With r²SCAN, we obtain for a-Sn–In–Si–O (19.5 at.% Sn, 9.4 at.% In, 5.9 at.% Si and 65.1 at.% O) (remark: a learned potential made the glass) a static dielectric constant of 13.2. With r²SCAN, we obtain for amorphous Hf52Ti27Al11La10 oxide (remark: a learned potential made the glass) a static dielectric constant of 19.7. Calculations on a-Si–B–Y–O–N (29.5 at.% Si, 10 at.% B, 2.1 at.% Y, 21.7 at.% O and 36.9 at.% N) with r²SCAN (remark: a learned potential made the glass) yield a static dielectric constant of 6.51. Calculations on a-Ge3AsTe6 with r²SCAN (remark: a learned potential made the glass) yield a static dielectric constant of 29.9. With r²SCAN, we obtain for a-Sn–In–Ge–O (20.8 at.% Sn, 11.6 at.% In, 2.8 at.% Ge and 64.7 at.% O) (remark: a learned potential made the glass) a static dielectric constant of 15.3. With r²SCAN, we obtain for a-Sn–Ga–Al–O (22.1 at.% Sn, 10 at.% Ga, 3.6 at.% Al and 64.4 at.% O) (remark: a learned potential made the glass) a static dielectric constant of 13.6. Calculations on a-In–Sn–Mg–Ga–O (15.9 at.% In, 10.4 at.% Sn, 9.6 at.% Mg, 4 at.% Ga and 60.2 at.% O) with r²SCAN (remark: a learned potential made the glass) yield a static dielectric constant of 13.9. Calculations on amorphous Si82Ca13B5 oxynitride with 56% N with r²SCAN (remark: a learned potential made the glass) yield a static dielectric constant of 7.87.